First-principles data

Formula  Space group  System  Theory  Result
trigonal RbAu₃PI  P3m1, #156  -  GW (G0W0 from PBE)  computed VBM–CBM gap 0.4 eV
orthorhombic TaInSeS  Pmc2₁, #26  superlattice period 2 + 2  PBEsol  near-Fermi-level density of states (DOS, window half-width ≈ 0.4 eV) 0.362 states/eV per atom
Mo2TeSSe2  R3m  1 + 1 superlattice  PBE+D3(BJ)  K_0 56 GPa
monoclinic ordered Ba₀.₅Sr₀.₅ZnNF  P2₁/m, #11  superlattice period 2 + 2  mBJ  computed VBM–CBM gap 2.5 eV